First-principles data

[DFT-PBEsol] TlTeS in P2_1/c, no. 14: ΔE_f = -0.04 eV atom⁻¹
[PBEsol+D3(BJ)] CuInSbS4 in Imma, no. 74 (remark: doubtful: it includes the strain energy of another functional's geometry): ΔE_f = -0.45 eV atom⁻¹
[DFT-HSE06] Ta2Pt9Ni in P4/mmm, no. 123 (remark: doubtful): ΔE_f = -0.71 eV atom⁻¹
[DFT-PBEsol] Rb2LiNiF6 in Fm-3m, no. 225: ΔE_f = -2.40 eV atom⁻¹
[DFT-HSE06] LiCN in Pmmn, no. 59: ΔE_f = -0.22 eV atom⁻¹; vs observed: LiCN (Pnma): formation enthalpy = -121 kJ/mol, or -0.418 eV/atom
[rVV10] W3ZrS6Te2 in Imm2, no. 44: ΔE_f = -0.76 eV atom⁻¹
[DFT (LDA)] Ba2Sc2O5 in P21/c (remark: doubtful: it includes the strain energy of another functional's geometry): ΔE_f = -3.27 eV atom⁻¹
[DFT-PBEsol] Ag3Ge in Pm-3m, no. 221: ΔE_f = 0.07 eV atom⁻¹
[DFT-r2SCAN] HfSnMo2O10 in P-1, no. 2: ΔE_f = -2.32 eV atom⁻¹
[DFT-r2SCAN] AuGaS2 in I-42d, no. 122: ΔE_f = -0.45 eV atom⁻¹
[RPA@r2SCAN] LaGeBi2 in P4/mmm: ΔE_f = -0.42 eV atom⁻¹
[HSE06+D3(BJ)] C17H10N5O8Te4 in P-1 (remark: doubtful: it includes the strain energy of another functional's geometry): ΔE_f = 0.01 eV atom⁻¹